First-principles data

r2SCAN meta-GGA run on IrOs₄Ta₂GeB₂(311) surface (P4/mbm, tetragonal) finished: work function = 4.9 eV
r2SCAN+rVV10 run on wurtzite mercury sulfide (P6₃mc, hexagonal) finished: density = 7.54 g/cm³, energy above competing phases = 44 meV/atom, cohesive energy = 2.11 eV/atom; vs experiment: HgS (phase not stated): density 8.09 g/cm³, cohesive energy 95 kcal/mol
r2SCAN meta-GGA run on Re₂Ca₂LiCsO₁₀ (Cmcm, orthorhombic) finished: volume = 16 Å³/atom
HSE06 hybrid DFT run on ThI₂Br₂ (C2/m, monoclinic) finished: calculated least direct gap = 3.89 eV, calculated band gap with spin-orbit coupling = 3.60 eV
r2SCAN, against HSE06's band edges run on Ca₂SrO₃ (I4/mmm, tetragonal), Ru interstitial finished: defect's donor level, below the conduction-band bottom = 2.04 eV, defect's acceptor level, above the valence-band top = 3.96 eV, defect's deepest level, from the nearer band edge = 2.27 eV
r2SCAN meta-GGA run on ThCu₃Gd₁₁SrO₂₄(011) surface (P1, triclinic) (remark: may be polar) finished: surface energy = 1.1 J/m2
r2SCAN meta-GGA run on ThN₂ (thorium dinitride) (C2/c, monoclinic) finished: formation energy = -1.3 eV/atom
r2SCAN+rVV10 run on SeS₂ (selenium disulfide) (C2, monoclinic) finished: formation energy = 0.0 eV/atom
r2SCAN meta-GGA run on Li₄C₃N₂ (P4/mmm, tetragonal) finished: net magnetic moment = 0.0 μB/atom
r2SCAN meta-GGA run on BaBePO₄F (P2₁/c, monoclinic) finished: formation energy = -3.1 eV/atom
r2SCAN meta-GGA run on Mn₂Y₂B₇C (Pmc2₁, orthorhombic) finished: formation energy = -0.6 eV/atom
HSEsol run on MgZnBe2Te4 (I-4) finished: net magnetic moment = 0.0 μB/atom
r2SCAN meta-GGA run on MgCu4Sn-type Ni₄MgY(111) surface (remark: on the second side of (111), with the saddle 0.68 eV below the gas) finished: barrier to splitting gaseous NH3 in r2SCAN = 0.00 eV
r2SCAN meta-GGA run on NbRh3Ga2 (P4/nmm) finished: shear modulus = 82 GPa, Young's modulus = 218 GPa
r2SCAN meta-GGA run on Al₃Ga₅GeO₁₄ (R3, rhombohedral) finished: electronic permittivity by r2SCAN = 3.46
r2SCAN meta-GGA run on Al₇Ag₂Ca₃(011̄5) surface (R3̄m, rhombohedral) finished: work function = 3.5 eV
r2SCAN meta-GGA run on Mg₃N₂ (magnesium nitride) (R3̄c, rhombohedral), ISPIN = 1 finished: volume = 12 Å³/atom
HSE06 hybrid DFT run on Ta₈CuY₄LiCs₂O₂₈ (P2, monoclinic) finished: calculated band gap = 3.2 eV
derived from HSE06, and from the study of a defect (r2SCAN, against HSE06's band edges) run on Al₂InP₃ (Cmc2₁, orthorhombic), vanadium dopant on an Al site finished: distance of V's acceptor level from the nearer band edge = 0.50 eV
r2SCAN meta-GGA run on Pt₄Mn (Cmmm, orthorhombic) finished: bulk modulus = 235 GPa
r2SCAN meta-GGA run on BiTh3N3 (C2/m), elements: metals (remark: another defect is cheaper) finished: energy of the cheapest swap of two unlike atoms = 7.89 eV
r2SCAN+rVV10 run on Be₆Mg₂Te₃Se₅ (Pm, monoclinic) finished: energy above competing phases = 58 meV/atom
rev-vdW-DF2 run on Pr₂CI₂ (P3̄m1, trigonal) finished: formation energy = -0.9 eV/atom
G0W0 with spin-orbit coupling run on NbTeSI₂ (P1̄, triclinic) finished: calculated band gap = 1.8 eV
GGA-PBEsol run on Pa2CuAu3 (Fmmm) finished: formation energy = -0.4 eV/atom
r2SCAN+rVV10 run on hexagonal lanthanum oxide(112̄2) surface finished: surface energy = 1.2 J/m2
r2SCAN+rVV10 run on AlCoSi₂Te₆ (R3, rhombohedral) finished: barrier to sliding = 1.35 meV/Å²
r2SCAN meta-GGA run on CdCu₂GeO₄(121̄) surface (P2/c, monoclinic) finished: surface energy = 0.8 J/m2
r2SCAN+U run on W₂Bi₄TeO₁₅ (C2/c, monoclinic), neutral vacancy on the O sublattice finished: change of the net moment by a vacancy = 0.00 μB
G0W0 with the Bethe-Salpeter equation (from r2SCAN) run on α-lithium aluminate (R3̄m, rhombohedral) (remark: estimated for the indirect exciton, with the direct one at 9.45 eV) finished: calculated optical gap by G0W0 and the Bethe-Salpeter equation = 9.34 eV
BEEF-vdW against the same mixture relaxed again run on Ti₆KC₄O₄ (P2₁/m, monoclinic), compare: mixture finished: energy in BEEF-vdW above the mixture of its competing phases = 19 meV per atom
r2SCAN meta-GGA run on BiAl3Te6 (P-31c) finished: volume = 46 Å³/atom